Simulation summary

HSE06 ΔSCF on r2SCAN geometries gives niobium substituting for titanium in tetragonal strontium titanate (charge +1, atom: O with 1 Nb at 1.96 Å, 1 Ti at 2.01 Å and 4 Sr at 2.67 to 2.94 Å, 2.0 Å from the defect) (remark: such values missed their lab check) a core-level O 1s binding-energy shift (relative to the same site in the perfect crystal) of 0.34 eV and a core-level O 1s binding-energy shift (relative to the mean over O's sites in the perfect crystal) of 0.33 eV. PBEsol ΔSCF on HSE06 geometries predicts that an O atom (bonded to 3 Al at 1.73 to 1.87 Å; 4.8 Å from the defect's centre; 4.2 Å into the amorphous Al2O3 from the interface) at an O vacancy (charge 0; 3.1 Å into the amorphous Al2O3 from the interface) in a stack of HfO2 on Al2O3 (both amorphous) (remark: atoms' shifts narrowly missed their lab check; one small model of the interface) has a core-level O 1s binding-energy shift (relative to the mean line inside the amorphous Al2O3 without the defect) of 0.13 eV, an initial-state part of the O 1s shift (relative to the mean line inside the amorphous Al2O3 without the defect) of -0.10 eV and a final-state (screening) part of the O 1s shift (relative to the mean line inside the amorphous Al2O3 without the defect) of 0.23 eV. RPBE ΔSCF on r2SCAN+rVV10 geometries gives an O atom (bonded to C; O-C 1.14 Å) of intact adsorbed Mo(CO)6 on bare C54-TiSi2(001) (coverage 0.64 per nm²) (remark: not checked against measurements; the thin slab distorts; the surface is metastable, as it has a lower form; at best metastable, as a reacted form is lower) a core-level O 1s binding-energy shift (relative to O bonded to C in gaseous hexacarbonylmolybdenum, after adding the adsorbate-free surface's work function) of -3.10 eV. HSE06 ΔSCF on r2SCAN geometries predicts that Al on In's site next to Zn on In's site in bixbyite In2O3 [Ia-3] (charge -1, on the In site with 6 O at 2.18 Å and the In site with 6 O at 2.13 to 2.23 Å, atom: O with 1 Al at 1.92 Å, 2 In at 2.12 to 2.19 Å and 1 Zn at 2.35 Å, 1.9 Å from the defect) (remark: such values missed their lab check) has a core-level O 1s binding-energy shift (relative to the perfect crystal) of -0.89 eV. HSE06 ΔSCF on r2SCAN geometries gives an O atom (of a hydroxyl; neighbours Ga at 2.00 Å (which has 5 O), In at 2.17 Å (6 O), In at 2.43 Å (5 O); H at 0.981 Å; 0.98 Å from the defect) at an O vacancy holding two H (charge +2; as one H on metal and a hydroxyl; the missing O was bonded to 3 Ga; nearest metals Ga at 1.9 Å, Ga at 2.2 Å, Ga at 2.3 Å, In at 3.5 Å and Ga at 3.7 Å) in amorphous In-Ga-O with In:Ga = 1:5 (remark: a learned potential made the glass; without the cell's charged background, about 0.2 eV higher per unit of positive charge) a core-level O 1s binding-energy shift (relative to its element's mean in the defect-free film) of 1.38 eV. HSE06 ΔSCF on r2SCAN geometries predicts that a defect pair of lithium substituting for gallium and calcium substituting for gallium in beta-gallium oxide [No. 12] (charge -1, on the Ga site with 4 O at 1.84 to 1.87 Å and the Ga site with 6 O at 1.94 to 2.07 Å, atom: O with 1 O at 1.50 Å, 1 Li at 1.92 Å, 1 Ga at 2.01 Å and 1 Ca at 2.36 Å, 1.9 Å from the defect) (remark: such values missed their lab check) has a core-level O 1s binding-energy shift (relative to the same site in the perfect crystal) of 1.35 eV and a core-level O 1s binding-energy shift (relative to the mean over O's sites in the perfect crystal) of 1.12 eV. HSE06 ΔSCF on r2SCAN geometries gives an O atom (of a hydroxyl; neighbours In at 2.25 Å (which has 6 O), In at 2.36 Å (6 O), In at 2.37 Å (4 O); H at 0.999 Å; 1.0 Å from the defect) at interstitial H (charge -1; as a hydroxyl; nearest metals In at 2.6 Å, In at 2.6 Å, In at 2.7 Å, Ga at 3.1 Å and In at 3.1 Å) in amorphous InGaZnO_x (In/Ga/Zn molar ratio 4/1/1) (remark: a learned potential made the glass; metals trap two of the electrons, and in HSE06 such forms are almost never as stable as charge +1; includes a lasting rearrangement of the glass; without the cell's charged background, about 0.2 eV higher per unit of positive charge) a core-level O 1s binding-energy shift (relative to its element's mean in the defect-free film) of 1.41 eV. HSE06 ΔSCF on r2SCAN geometries gives the O atom (of those within 4 Å) whose 1s level changes most at an O vacancy holding one H (charge +1) in amorphous In-Ga-Zn oxide (In:Ga:Zn = 1:1:2) (remark: not checked against measurements; a learned potential made the glass; without the cell's charged background, about 0.2 eV higher per unit of positive charge; some sites include a lasting rearrangement of the glass) a core-level O 1s binding-energy shift (relative to its element's mean in the defect-free film, mean over the 5 sites where it's bonded to 1 In, 1 Ga and 2 Zn) of 0.41 eV. r2SCAN ΔSCF gives an O atom (neighbours Ga at 1.87 Å (which has 4 O), Ga at 1.95 Å (5 O), Ga at 1.98 Å (4 O); 2.55 Å from the defect) at an O vacancy holding one H (charge -1; as H on metal; the missing O was bonded to 3 Ga; nearest metals Ga at 1.6 Å, Ga at 1.7 Å, Ga at 2.2 Å, Ga at 3.2 Å and Ga at 3.3 Å) in amorphous Ga-Zn-O with Ga:Zn = 5:1 (remark: not checked against measurements; a learned potential made the glass; metals trap two of the electrons; without the cell's charged background, about 0.2 eV higher per unit of positive charge) a core-level O 1s binding-energy shift (relative to its element's mean in the defect-free film) of -0.27 eV. r2SCAN ΔSCF predicts that an O atom (of a hydroxyl; neighbours In at 2.11 Å (which has 5 O), Ga at 2.15 Å (5 O), In at 2.33 Å (6 O); H at 0.982 Å; 0.98 Å from the defect) at interstitial H (charge -1; as a hydroxyl; nearest metals Ga at 2.4 Å, Ga at 2.5 Å, In at 2.6 Å, In at 2.9 Å and Ga at 3.3 Å) in amorphous InGaZnO_x (In/Ga/Zn molar ratio 3/2/1) (remark: a learned potential made the glass; metals trap two of the electrons, and in HSE06 such forms are almost never as stable as charge +1; without the cell's charged background, about 0.2 eV higher per unit of positive charge) has a core-level O 1s binding-energy shift (relative to its element's mean in the defect-free film) of 1.47 eV. HSE06 ΔSCF on r2SCAN geometries gives an O atom (neighbours Ga at 1.85 Å (which has 5 O), Ga at 1.91 Å (3 O), In at 2.12 Å (6 O); 2.61 Å from the defect) at an O vacancy holding one H (charge -1; as H on metal; the missing O was bonded to 2 Ga; nearest metals Ga at 1.4 Å, Ga at 1.7 Å, Ga at 2.6 Å, In at 2.9 Å and In at 3.5 Å) in amorphous In-Ga-O with In:Ga = 1:2 (remark: not checked against measurements; a learned potential made the glass; metals trap two of the electrons, and in HSE06 such forms are almost never as stable as charge +1; without the cell's charged background, about 0.2 eV higher per unit of positive charge) a core-level O 1s binding-energy shift (relative to its element's mean in the defect-free film) of -0.48 eV. PBEsol ΔSCF on HSE06 geometries predicts that an O atom (bonded to 2 Si at 1.60 to 1.66 Å with an angle of 157°; 3.1 Å from the defect's centre; 0.7 Å into the amorphous SiO2 from the interface) at a Si dangling bond (backed by two Si and one Ge) (charge -1; 0.3 Å into the Si0.75Ge0.25 from the interface) in a stack of nitrided SiO2 on Si0.75Ge0.25(110) with the in-plane lattice constant of Si (remark: atoms' shifts narrowly missed their lab check; one small model of the interface) has a core-level O 1s binding-energy shift (relative to the mean line inside the amorphous SiO2 without the defect) of -1.40 eV, an initial-state part of the O 1s shift (relative to the mean line inside the amorphous SiO2 without the defect) of -0.41 eV and a final-state (screening) part of the O 1s shift (relative to the mean line inside the amorphous SiO2 without the defect) of -0.99 eV.